Computed values

crystal	space group	theory	result
ZnBeTe2	I-42d	r2SCAN	conduction-band density of states effective mass 0.745 m0; smallest principal value of the conduction-band effective mass tensor 0.27 m0; maximum directional electron effective mass 1.65 m0; CB to CB+1 separation ΔE at the CBM k-point 0.56 eV; hole density-of-states effective mass 1.31 m0; m_h* along the lightest direction 0.472 m0
YNaCs2H6	Fm-3m	r2SCAN+rVV10	pressure coefficient of the mean refractive index 28.37 10⁻³ per GPa; highest photoelastic stress coefficient 10.2 per TPa; max. AOFM for longitudinal acoustic waves 14.64 10⁻¹⁵ s³/kg; Brillouin figure (n⁷p²/ρv)_max 267.9 10⁻⁹ m² s/kg
elpasolite InNaCs2F6	-	r2SCAN, of the electrons alone, at long wavelengths	birefringence Δn 0.000; RI 1.514
AlCu42Ni8Pa14	P-6	r2SCAN	E_f -0.13 eV/atom